DFT results

According to rVV10, Hf5S3Se5Te2 (space group P3m1) (+1.5% biaxial strain in the (0001) plane) has a volume of 26 Å³/atom.

According to SCAN, AlZnMg4 (space group #97) has a formation energy of -0.1 eV/atom.

At the PET-OMat-S (machine-learned potential) level, Cd2SnCs2Te4 (space group #12) shows a volume of 40 Å³/atom.

According to SCAN, MgHf2C (space group P63/mmc) has a density of states within about 0.2 eV of the Fermi level of 0.583 states/eV per atom.

At the r2SCAN level, InAuPtCa (space group #160) shows a volume of 22 Å³/atom.

At the HSE06 level, c-BP (+1.5% [110]/[001] shear strain) shows a mean distance to the nearest neighbour of 1.950 Å, a shortest distance from B to its first shell of neighbours of 1.950 Å and a longest distance from B to its first shell of neighbours of 1.968 Å.

According to PBEsol, Ca3AsBrCl2 (space group #123) (keeping the Ca3SbBrCl2 lattice) has a lowest optical phonon at the zone centre (negative if imaginary) of 38.64 cm⁻¹, a mean electronic relative permittivity of 4.656, a long-wavelength refractive index (mean over directions) of 2.158 and a birefringence (extraordinary less ordinary index) of -0.058.

At the PET-OMat-S (machine-learned potential) level, Al2SiSe (space group #122) shows a bulk modulus of 58 GPa.

According to HSE12s, IrMo (space group #123) (remark: without LO-TO splitting) has a highest zone-center phonon frequency of 172 cm-1.

According to PBEsol, MgLaAg2Zn2 (space group P-3m1) has a density of states within about 0.2 eV of the Fermi level of 0.670 states/eV per atom.

At the PBEsol level, SrLi2K2P2 (space group #166) shows a shear modulus (Hill average) of 6.82 GPa, a Young's modulus (Hill average) of 16.18 GPa, an elastic constant C11 of 49.80 GPa, an elastic constant C12 of 4.30 GPa, an elastic constant C13 of 3.64 GPa and an elastic constant C33 of 3.19 GPa.

According to MACE-MPA-0 (machine-learned potential), Ta2AlScO8 (space group #65) has a shear modulus (Hill average) of 96.76 GPa, a Young's modulus (Hill average) of 248.2 GPa, a Poisson's ratio (Hill average) of 0.283, a longitudinal speed of sound in a polycrystal of 6.847 km/s, a transverse speed of sound in a polycrystal of 3.769 km/s and an elastic Debye temperature of 555.5 K.